hexagonal MoC (molybdenum monocarbide) (space group P6̄m2, #187), Wᵢ
functional: DFT (r2SCAN)
remark: not checked against measurements; it pushes an atom of Mo off its site
solution energy of W relative to bulk W: 9.05 eV

additional tungsten atom in the amorphous GeSe matrix, total cell charge 0, mean over cells of the lowest-energy site
functional: DD-PBE0 on r²SCAN geometries
remark: not checked against measurements; a learned potential made the glass
solution energy relative to a free W atom: -6.96 eV